Computed values

At the r2SCAN+U level, ClF<sub>6</sub>U<sub>2</sub> [C2/m, monoclinic] shows a n(U 6d) per atom summed over filled states of 1.0, a DOS-weighted average of E − E<sub>VBM</sub> over occupied U 6d states of -6.73 eV, a n(U 5f) per atom summed over filled states of 2.9, a DOS-weighted average of E − E<sub>VBM</sub> over occupied U 5f states of -1.00 eV, a n(Cl 3p) per atom summed over filled states of 5.3 and a DOS-weighted average of E − E<sub>VBM</sub> over occupied Cl 3p states of -3.76 eV.
At the r²SCAN level, Ce3Th2PaN6 [C2/m] shows a NN Pa–N separation of 2.39 angstrom, a NN Th–N separation of 2.54 angstrom and a NN Ce–N separation of 2.58 angstrom.